Calculated properties

Ti3CuO (Cmcm)
functional: r2SCAN
elastic stiffness C11: 304 GPa
elastic stiffness C12: 128 GPa
elastic stiffness C13: 98.3 GPa
elastic stiffness C22: 261 GPa
elastic stiffness C23: 107 GPa
elastic stiffness C33: 322 GPa

CaFe2O4-type BaDy₂S₄
functional: r2SCAN+rVV10
elastic stiffness C44: 43.3 GPa
elastic stiffness C55: 30.1 GPa
elastic stiffness C66: 36.8 GPa